First-principles data

| Crystal | Functional | Surface energy [J/m²] | Clearing potential [eV] | Mean surface stress [N/m] | Distance to a phase boundary [eV] |
|---|---|---|---|---|---|
| arsenic in silicon (001) strained by +4% and exposed to bromine at Δμ = −0.46 eV | VASP (PBE) | 0.712 | -0.990 | -0.0479 | 0.46 |